Computed values

With DFT-r2SCAN, we obtain for GaAl2(PO4)3 (No. 5) an elastic constant C46 of 8.8 GPa.
Calculations on AgBS2 (No. 122) with DFT-r2SCAN yield an elastic constant C11 of 152 GPa, an elastic constant C12 of 81.7 GPa, an elastic constant C13 of 82.4 GPa, an elastic constant C33 of 110 GPa, an elastic constant C44 of 18.8 GPa and an elastic constant C66 of 43.9 GPa.
Calculations on Ag2SiSe3 (Cmc21) with r²SCAN+rVV10 and r²SCAN yield an elastic constant C11 of 46.1 GPa, an elastic constant C12 of 45.8 GPa, an elastic constant C13 of 32.6 GPa, an elastic constant C22 of 83.9 GPa, an elastic constant C23 of 49.5 GPa and an elastic constant C33 of 78.9 GPa.
Calculations on Y6MnSi2S14 (P3) with r²SCAN and PBEsol+U yield an elastic constant C15 of -1.5 GPa.
With r²SCAN and HSE06, we obtain for Dy3FeGaS7 (No. 173) an elastic constant C11 of 113 GPa, an elastic constant C12 of 43.1 GPa, an elastic constant C13 of 46.7 GPa, an elastic constant C33 of 111 GPa and an elastic constant C44 of 38.3 GPa.
With DFT-r2SCAN, we obtain for IrAsS (No. 29) an elastic constant C44 of 101 GPa, an elastic constant C55 of 98.9 GPa and an elastic constant C66 of 101 GPa.
Calculations on HgZn3Te4 (Pmn21) with r²SCAN+rVV10 and r²SCAN yield an elastic constant C44 of 17.5 GPa, an elastic constant C55 of 17.4 GPa and an elastic constant C66 of 20.3 GPa.
Calculations on LaMoO4Br (Pc) with DFT-r2SCAN yield an elastic constant C11 of 133 GPa, an elastic constant C12 of 30.1 GPa, an elastic constant C13 of 47.4 GPa, an elastic constant C22 of 101 GPa, an elastic constant C23 of 63.9 GPa and an elastic constant C33 of 116 GPa.
Calculations on PtSiS (Pca21) with DFT-r2SCAN yield an elastic constant C44 of 71.2 GPa, an elastic constant C55 of 73.5 GPa and an elastic constant C66 of 74.9 GPa.
Calculations on Zn2InTaN4 (No. 31) with DFT-r2SCAN yield an elastic constant C11 of 258 GPa, an elastic constant C12 of 124 GPa, an elastic constant C13 of 113 GPa, an elastic constant C22 of 233 GPa, an elastic constant C23 of 105 GPa and an elastic constant C33 of 249 GPa.
With DFT-r2SCAN, we obtain for WMoO6 (No. 38) an elastic constant C11 of 364 GPa, an elastic constant C12 of 102 GPa, an elastic constant C13 of 81.8 GPa, an elastic constant C22 of 170 GPa, an elastic constant C23 of 83.9 GPa and an elastic constant C33 of 167 GPa.
With r²SCAN and HSE06, we obtain for Cu2In2O5 (No. 33) an elastic constant C11 of 250 GPa, an elastic constant C12 of 85.9 GPa, an elastic constant C13 of 116 GPa, an elastic constant C22 of 208 GPa, an elastic constant C23 of 98.4 GPa and an elastic constant C33 of 268 GPa.